Task: estimate the SCAN result for InAlCl6 (space group C2) (remark: doubtful).
Answer: reciprocal of the direction-averaged inverse hole effective mass 2.383 m_0

Task: estimate the HSE result for Li5Mg (space group P-62m, no. 189) (lattice parameters set to MgSn5 values) (remark: without LO-TO splitting).
Answer: highest Γ-point phonon frequency 227 cm⁻¹

Q: What does PET-OMat-S (machine-learned potential) give for AuPbSb (space group F-43m) (remark: without LO-TO splitting)?
A: The highest Γ-point phonon frequency is 79 cm⁻¹.

Task: estimate the GGA-PBEsol result for tetragonal scheelite VBiO4 (space group I4_1/a, no. 88) (uniaxial strain ε = +1% along [001]).
Answer: lowest optical phonon frequency at Γ (imaginary shown as negative) 67.36 cm⁻¹, average high-frequency dielectric constant 7.152, static refractive index n(0) averaged over directions 2.674 and signed birefringence (nε − nω) -0.225
Experiment gives unstrained VBiO4 (phase not stated) a refractive index of 2.45 (at 670 nm, mean index).

Task: estimate the HSE result for ordered MgS0.25Se0.75 (space group Pm-3m, no. 221) (uniaxial strain ε = -0.8% along [110]).
Answer: calculated minimum direct band gap 2.770 eV

Q: What does r²SCAN give for AlNiCoNb (space group F-43m, no. 216) (uniaxial strain ε = +2% along [111])?
A: The near-Fermi-level density of states (DOS, window half-width ≈ 0.2 eV) is 0.684 states/eV per atom, the mean magnitude of the group velocity on the Fermi surface is 2.924 10⁵ m/s, the spin polarization near the Fermi level is -51.02 %, the max. atomic spin moment ms is 1.465 μ_B, the energy difference ΔE with respect to the unstrained lattice is 4.583 meV per atom and the longitudinal stress in uniaxial tension (+) or compression (−) is 5.397 GPa.

Task: estimate the optB86b-vdW result for Pd3TeSe5 (space group R3, no. 146).
Answer: near-Fermi-level density of states (DOS, window half-width ≈ 0.2 eV) 0.441 states/eV per atom

Q: What does r²SCAN+rVV10 give for MoTiW2Te8 (space group P-6m2, no. 187)?
A: The average volume per atom is 26.2 Å³ per atom.

Q: What does SevenNet-l3i5+D3(BJ) (machine-learned potential) give for Au3Li2NaC6 (space group R32, no. 155)?
A: The E_f is 0.29 eV/atom.

Task: estimate the LDA result for Cl3F (space group Cmc2_1, no. 36).
Answer: average volume per atom 20.1 Å³ per atom

Task: estimate the vdW-DF-cx result for RuPt (space group P4/mmm) (+2.25% shear strain between [100] and [001]).
Answer: lowest optical phonon frequency at Γ (imaginary shown as negative) 156.9 cm⁻¹

Task: estimate the r²SCAN result for Mg2Pb3 (space group R-3m) (+3.6% shear strain between [0001] and [11-20]).
Answer: lowest optical phonon frequency at Γ (imaginary shown as negative) 13.43 cm⁻¹

Task: estimate the PET-OMAD-S (machine-learned potential) result for Ga2In2As3Sb (space group P3m1, no. 156) (uniaxial strain ε = +0.8% along [1-100]).
Answer: average volume per atom 27.0 Å³ per atom

Task: estimate the PET-OMat-S (machine-learned potential) result for AlGa3N3P (space group R3m, no. 160).
Answer: E_f -0.47 eV/atom

Task: estimate the GGA-PBEsol result for Pd2InTlF6 (space group Fm-3m, no. 225).
Answer: vt (polycrystal) 1.599 km/s and Debye temperature ΘD from the average sound velocity 216.8 K

Task: estimate the GGA-PBEsol result for Sn2SrBa3S8 (space group C2, no. 5).
Answer: lowest optical phonon frequency at Γ (imaginary shown as negative) 49.38 cm⁻¹, average high-frequency dielectric constant 5.404 and static refractive index n(0) averaged over directions 2.325

Q: What does r²SCAN give for ordered Cs0.5Rb1.5Te (space group P-4m2, no. 115)?
A: The reciprocal of the direction-averaged inverse hole effective mass is 2.204 m_0.

Q: What does PET-MAD-S 1.6 (machine-learned potential) give for InHg2AgSe4 (space group I-42m, no. 121)?
A: The lowest optical phonon frequency at Γ (imaginary shown as negative) is 10.84 cm⁻¹.

Q: What does r²SCAN+SOC give for LiAu3Y4 (space group P4/mmm, no. 123)?
A: The near-Fermi-level density of states (DOS, window half-width ≈ 0.2 eV) is 0.555 states/eV per atom.

Q: What does HSE give for SnRbCsBrCl3I2 (space group C2, no. 5) (remark: doubtful: the cell and its end members may not have kept one structure)?
A: The formation energy referenced to the Fmm2 phases of Cs2SnBrCl3I2 and Rb2SnBrCl3I2 is -1.574 meV per atom.

Q: What does r²SCAN give for Pd2GeSb (space group Pmc2_1, no. 26)?
A: The E_f is -0.36 eV/atom.

Task: estimate the rVV10 result for GaSb3STe5 (space group R3m, no. 160) (remark: without LO-TO splitting).
Answer: highest Γ-point phonon frequency 198 cm⁻¹

Q: What does GGA-PBEsol give for MnTi3Mo2 (space group R-3m, no. 166)?
A: The average volume per atom is 14.8 Å³ per atom.

Task: estimate the r²SCAN result for IrNiSi2 (space group Pmc21).
Answer: mass density 9.723 g/cm³, mean nearest-neighbour (NN) spacing 2.325 Å, cell length a 3.291 Å, lattice parameter b 5.920 Å, unit-cell parameter c 5.384 Å and average nearest-neighbor distance at the 6-coordinate Ir site 2.450 Å

Q: What does HSE give for Pb3ZnS3Se (space group R3m, no. 160)?
A: The lowest optical phonon frequency at Γ (imaginary shown as negative) is -54.73 cm⁻¹.

Q: What does HSE give for NiPdIn2 (space group P4/mmm, no. 123) (+4.5% shear deformation between [001] and [100])?
A: The near-Fermi-level density of states (DOS, window half-width ≈ 0.2 eV) is 0.319 states/eV per atom, the mean magnitude of the group velocity on the Fermi surface is 9.570 10⁵ m/s, the energy difference ΔE with respect to the unstrained lattice is 6.181 meV per atom and the shear stress σs is 2.570 GPa.

Q: What does GW (G₀W₀@PBEsol) give for ordered Sn0.25Ge0.75O (space group Pm, no. 6)?
A: The calculated minimum direct band gap is 2.297 eV.

Task: estimate the r²SCAN+rVV10 result for CoPb2I6 (space group C2/m) (remark: without LO-TO splitting).
Answer: highest Γ-point phonon frequency 150 cm⁻¹

Q: What does r²SCAN give for V2RbCsP4 (space group F-43m, no. 216) (remark: without LO-TO splitting)?
A: The highest Γ-point phonon frequency is 524 cm⁻¹.

Task: estimate the HSE06+BSE result for cubic SrF2.
Answer: binding energy of the lowest Q = 0 exciton 1.287 eV, lowest bright exciton energy 7.828 eV and index of refraction n at a wavelength of 589 nm accounting for electron-hole attraction 1.562
Experimentally, SrF2 (Fm-3m) has a refractive index of 1.43 (single crystal, at 1064 nm).

Task: estimate the PET-OMAD-S (machine-learned potential) result for Bi2NbHf3P2 (space group P3m1, no. 156).
Answer: elastic constant C44 101.5 GPa, Poisson's ratio (Voigt–Reuss–Hill average) 0.290, polycrystalline longitudinal sound velocity 4.203 km/s, vt (polycrystal) 2.287 km/s and Debye temperature ΘD from the average sound velocity 278.4 K

Task: estimate the HISS+SOC result for MgIn3 (space group Pm-3m).
Answer: calculated E_gap 0.00 eV